First-principles data

Crystal  Symmetry  Case  Method  Remark  Result
In3AlO6  Ia-3  (111) surface  DFT (r2SCAN)  -  ionization potential (IP) 6.2 eV
rhombohedral yttrium hafnium nitride Y5Hf3N8  R-3m  -  DFT (r2SCAN)  -  K_0 209 GPa
hexagonal HfV2 intermetallic  P63/mmc  (11-20) surface  DFT (r2SCAN)  -  E_vac − E_F 3.7 eV
monoclinic Hg3As4O12I2  C2/c  (001) surface  r2SCAN+rVV10  -  surface energy γ 0.1 J/m2
Zr4C3H2  R-3m  -  DFT (r2SCAN)  -  net magnetization 0.0 μB per atom
orthorhombic thorium technetium cobalt silicide Th2Tc3CoSi4  Ibam  -  DFT (r2SCAN)  -  mass per unit volume 8.96 g/cc; energy above the convex hull of competing phases -6 meV/atom; cohesion energy 6.12 eV/atom; DOS at E_F 0.58 per eV per atom
MgScAlSe4  P4122  -  DFT (r2SCAN)  -  K_0 69 GPa
cubic indium aluminum arsenide In3AlAs4  P-43m  -  r2SCAN+rVV10  -  mass per unit volume 5.23 g/cc; energy above the convex hull of competing phases 8 meV/atom; cohesion energy 3.40 eV/atom
tetragonal hafnium zirconium oxide HfZr3O8  P-42m  -  DFT (r2SCAN)  -  V/N 11 Å³/atom
trigonal Ba6OSe2F6  P-31m  (2-1-11) surface  DFT (r2SCAN)  on (2−1−11), next to Ba and O  r2SCAN energy of H2 fragments coadsorbed on neighboring sites -0.75 eV
tetragonal Ru2Rh2Al3Sn2 intermetallic  I4/mmm  -  DFT (r2SCAN)  -  E_form -0.6 eV/atom
orthorhombic platinum gallium selenide PtGaSe  Pmn21  -  DFT (r2SCAN)  -  V/N 19 Å³/atom